First-principles data

amorphous TiO2 surface bearing 4.1 OH groups per nm², reaction O-H* + MoO2Cl2 → O-MoO2Cl* + HCl at a full inhibitor layer of aniline (bound by aniline + OH* → C6H6N* + H2O; 2.7 per nm²), cell footprint 1.46 nm², gas pressure set to 10 Pa by transition-state theory on r2SCAN+rVV10 (remark: not checked against measurements; one patch of a glass that a learned potential made; with estimated vibrations) => log10(r_net / s⁻¹) per site at 250 °C, competing reactions neglected 4.2, log10(r_net / s⁻¹) per site at 400 °C, competing reactions neglected 4.2, log10(r_net / s⁻¹) per site at 550 °C, competing reactions neglected 4.1
gas-phase dissociation OEt⁺ (rearranged) → C2H5 + O⁺, parent molecule: ethoxyl radical by ωB97M-V//ωB97X-D3(BJ) (remark: not checked against measurements; unsure, as CCSD(T) disagrees) => 0 K dissociation energy 11.54 eV
the gas-phase dissociation MoOCl2 → MoCl2 + O by r2SCAN-D4//ωB97X-D3(BJ) (remark: not checked against measurements) => BDE(0 K) 6.77 eV
gas-phase ion-pair formation e⁻ + TaCl2(OEt) → TaCl(OEt)⁺ + Cl⁻ + e⁻ by PBE0-D3(BJ)//ωB97X-D3(BJ) (remark: not checked against measurements; a ground state's spin is unsure) => thermochemical onset at 0 K 8.19 eV
SiH4 adsorbed on hydroxylated α-cristobalite SiO2(101) with 4.9 single Si–OH groups per nm², non-dissociative adsorption, θ = 0.61 nm⁻² by HSE06-D3//r2SCAN+rVV10 (remark: the same calculation in r2SCAN+rVV10 missed its lab check) => binding energy to the surface (negative if bound) -0.27 eV
a 4-atom Ru cluster on monolayer 1T-SnS2, lowest form found, unreacted with the surface by rev-vdW-DF2 (remark: the same calculation in r2SCAN+rVV10 missed its lab check; rests on an intact structure that is metastable against reacting with the surface; the flat form isn't level) => −E_form per atom of the adsorbed cluster, relative to isolated adatoms (positive = stable) 0.08 eV, formation energy per atom relative to the bulk metal 1.42 eV, E_bind per atom, free-atom reference (positive = stable) 5.74 eV
gas-phase reaction RhCl(PF3)2 → RhCl(PF3) + PF3 by a collision-limit estimate on r2SCAN-D4//PBE0-D3(BJ) (remark: not checked against measurements; spin-orbit coupling is treated only roughly; a ground state's spin is unsure) => log10(k∞,max/s⁻¹) at 200 °C -5.8, log10(k∞,max/s⁻¹) at 300 °C -1.4, log10(k∞,max/s⁻¹) at 400 °C 1.6
CoCp(CO)2 adsorbed on Mo(110), with half a layer of O in threefold hollows (2×1), non-dissociative adsorption, θ = 0.89 nm⁻² by rev-vdW-DF2 => minimum C-Mo distance between adsorbate C and surface Mo 2.20 Å
BN (space group F-43m), F on N's site, neutral by r2SCAN meta-GGA => distance between F and its nearest B neighbour 1.54 Å, 2nd to 4th shortest F–B interatomic distance 1.94 Å
O2 as a molecular interstitial in an amorphous oxide with cation composition Ga:Zn = 5:1, cavity-adjacent position occupied in the 0 charge state by spin-triplet O2, both O atoms uncoordinated by metal by r2SCAN meta-GGA (remark: a learned potential made the glass; not checked against measurements, and a related check on crystals missed; one site in one model) => correlation energy U including structural relaxation -0.03 eV
cubic diamond (C), copper substitutional, charge -1, spin 1, about C2v symmetry by r2SCAN on HSE06 geometries => combined contribution of all carbon atoms to the net spin magnetisation 1.42 electrons, combined contribution of all copper atoms to the net spin magnetisation 0.58 electrons
HfZrO4 (space group Pc), vacancy of O, polar orthorhombic phase, Hf and Zr in alternate (001) planes, charge +1, spin 1/2, on the O site with 1 Hf and 2 Zr at a mean 2.11 Å, about C1 symmetry, nucleus: Hf with 7 O at 2.04 to 2.27 Å, 6.48 Å from the atom with the most spin by HSE06 hybrid DFT (remark: the isotropic part lacks core polarization) => smallest-magnitude principal value of the ¹⁷⁷Hf hyperfine tensor 14.4 MHz, principal component of A(¹⁷⁷Hf) with the second-largest magnitude 14.8 MHz, ¹⁷⁷Hf HFC principal value Aii (greatest in magnitude) 16.0 MHz
amorphous InGaZnO4 of low density (5.53 g/cm³), O atom (bonded to 1 In, 1 Ga and 1 Zn; 2.82 Å from the defect) at an O vacancy holding two H (charge 0; as two H on metals; the missing O was bonded to 1 In and 2 Ga; nearest metals Ga at 1.6 Å, In at 2.2 Å, Ga at 2.5 Å, Zn at 2.9 Å and Ga at 3.6 Å) by LAK on r2SCAN geometries (remark: such values missed their lab check; a learned potential made the glass) => ¹⁷O QCC (C_Q) -4.20 MHz
gas-phase reaction Si(CH3)3(NHSi(CH3)3) + Si(O)(OSiH3)3 → Si(CH2)(CH3)2(NHSi(CH3)3) + Si(OH)(OSiH3)3, second reactant: a molecular model of a non-bridging oxygen, which is an Si-O radical; surface modeled: silica by transition-state theory with Eckart tunneling on ωB97M-V//ωB97X-D3(BJ) (remark: not checked against measurements; overstated, as the saddle lies below the reactants) => log₁₀[k∞(100 °C)/(cm³ molec⁻¹ s⁻¹)] -14.7, log₁₀[k∞(200 °C)/(cm³ molec⁻¹ s⁻¹)] -15.4, log₁₀[k∞(300 °C)/(cm³ molec⁻¹ s⁻¹)] -15.8, log₁₀[k∞(400 °C)/(cm³ molec⁻¹ s⁻¹)] -16.1
gaseous Te(tBu)F⁺, doublet, cation of: (tert-butyl)fluorotellurium by ωB97X-D3(BJ) => charge on the Te atom from Hirshfeld population analysis (HPA) 0.83 e, sum of Hirshfeld atomic charges over the CMe₃ group 0.30 e, charge on the F atom from Hirshfeld population analysis (HPA) -0.13 e, spin population (Hirshfeld) of the tellurium atom 0.86, Hirshfeld spin population on the tert-butyl ligand 0.06, spin population (Hirshfeld) of the fluorine atom 0.07
gaseous SiFBrI⁺, cation of: bromofluoroiodosilyl radical by ωB97M-V//ωB97X-D3(BJ) => multiplicity of the most stable spin state 1
gaseous AsCl(SMe), name: chloro(methanethiolato)arsenic by ωB97M-V//ωB97X-D3(BJ) (remark: not checked against measurements) => adiabatic ionization energy (AIE) 7.59 eV
the gas-phase reaction HfCpCl3 + Si(NH2)3 → HfCpCl2 + SiCl(NH2)3, second reactant: a molecular model of a K centre, which is a threefold Si with an unpaired electron; surface modeled: silicon nitride by transition-state theory with Eckart tunneling on ωB97M-V//ωB97X-D3(BJ) (remark: not checked against measurements; another of the model's groups binds in the highest saddle, which may lie too low; a far lower saddle may exist; overstated, as the saddle lies below the reactants; strong spin-orbit coupling is left out) => log₁₀[k∞(100 °C)/(cm³ molec⁻¹ s⁻¹)] -15.4, log₁₀[k∞(200 °C)/(cm³ molec⁻¹ s⁻¹)] -15.7, log₁₀[k∞(300 °C)/(cm³ molec⁻¹ s⁻¹)] -16.0, log₁₀[k∞(400 °C)/(cm³ molec⁻¹ s⁻¹)] -16.1
AlH2* dissociation to AlH* + H* on the Al3Sc(111) surface exposing both Al and Sc by RPBE//rev-vdW-DF2 (remark: this method puts whole depositions too far uphill) => ΔE_rxn (species adsorbed separately) -0.10 eV
interstitial F in amorphous In-Ga-O with an In/Ga atomic ratio of 1/5, fluoride site in the -1 state, F–cation distances 1.95 Å (Ga) and 2.28 Å (In), EF at the CB edge, ref. ½F2 by DD-PBE0 (remark: a learned potential made the glass; not checked against measurements; one site in one model) => energy required to form the defect in charge state -1 -4.12 eV
surface step TiCl4* + SiCl3* → TiCl3* + SiCl4* on the silicon-terminated (111) face of C54 TiSi2 by rev-vdW-DF2 (remark: this method puts whole depositions too far uphill) => ΔE_rxn (species adsorbed separately) 0.67 eV
the reaction AlH3Cl* → AlH3* + Cl* on Al-terminated Al3Ta(110) by harmonic transition-state theory on rev-vdW-DF2 (remark: this method missed its lab check on barriers) => log10 of the forward rate constant in s⁻¹ at 200 °C 11.8, log10 of the forward rate constant in s⁻¹ at 300 °C 12.1, log10 of the forward rate constant in s⁻¹ at 400 °C 12.2, log10 of the reverse rate coefficient in s⁻¹ per surface site at 300 °C, for unit coverages of the reacting species 11.4
Si2N2O (space group Cmc21), F on O's site next to a vacancy of N, in its lowest form at each charge by HSE06 hybrid DFT (remark: the supercell may bias an open shell's anisotropy; not checked against measurements) => lowest diagonal component of the elastic dipole tensor in its principal axes, for charge state -1 and a Fermi level at the valence band edge (positive if it swells the crystal) -15.9 eV, intermediate principal value of the elastic dipole tensor (positive = expansive) for charge state -1, Fermi level at the VBM -1.4 eV, P_max(q = -1, EF = E_VBM), largest eigenvalue of the elastic dipole tensor (positive = expansion) 4.5 eV
MgO (space group #225), under [100] uniaxial tensile stress by RPBE (remark: not checked against measurements; in r2SCAN an instability sets in before the peak) => engineering strain at the peak of the tensile stress–strain curve 17.5 %